Computed values

crystal & method & Ea(Ag) at the annealed GB coverage [eV] \\
\hline
0.12% Bi-doped Ag with 80 nm grains and Σ5(100) twist GBs & PBE saddles and defect formation energies, linear in coverage & 0.593 \\
Ag with 0.8% Sc, 25 nm grains and Σ5(310) boundaries & PBE saddles and defect formation energies, linear in coverage & 0.820 \\
Ag with 0.6% Sc, 42 nm grains and Σ5(310) boundaries & PBE saddles and defect formation energies, linear in coverage & 0.820 \\